Calculations on MgZn2S3 (space group P63mc, hexagonal) with PBEsol yield a heat of formation of -1.0 eV/atom. Calculations on Sc3Pt2Al (space group Immm, orthorhombic) with LDA yield a heat of formation of -1.0 eV/atom. With r2SCAN, we obtain for hafnium monosulfide (space group I41md, tetragonal) a heat of formation of -1.7 eV/atom. Calculations on Mo6ZnSi (space group Pm-3) with PBEsol yield a heat of formation of -0.2 eV/atom. With BEEF-vdW, we obtain for CaYB4 (space group P6/mmm, hexagonal) a heat of formation of -0.4 eV/atom. With r2SCAN, we obtain for KAgZn3S4 (space group Cm, monoclinic) a heat of formation of -0.9 eV/atom. Calculations on PbHg4S5 (space group Imm2, orthorhombic) with HSE06 yield a heat of formation of -0.3 eV/atom. Calculations on BaNbRhAs2 (space group I-4m2, tetragonal) with MACE-MPA-0 (machine-learned potential) yield a heat of formation of -0.8 eV/atom. With MACE-MPA-0 (machine-learned potential), we obtain for TiW2Mo2C5 (space group P3m1) a heat of formation of -0.2 eV/atom. With r2SCAN, we obtain for InSbS3 (space group Pnma, orthorhombic) a heat of formation of -0.6 eV/atom. Calculations on Ta2Nb3C2N3 (space group P-6m2, hexagonal) with MACE-MPA-0 (machine-learned potential) yield a heat of formation of -0.7 eV/atom. Calculations on Ti3ZnAl2 (space group Cmmm) with PBEsol yield a heat of formation of -0.3 eV/atom. With PBEsol, we obtain for Ca3Hf2PbO9 (space group P-3m1, trigonal) a heat of formation of -2.7 eV/atom. With LDA, we obtain for TaV2Ru (space group F-43m) a heat of formation of -0.2 eV/atom. With optB86b-vdW, we obtain for Sr4N2HCl (space group R-3m, rhombohedral) (remark: doubtful: it includes the strain energy of another functional's geometry) a heat of formation of -1.2 eV/atom. With r2SCAN, we obtain for β-RbCuC2 a heat of formation of 0.2 eV/atom.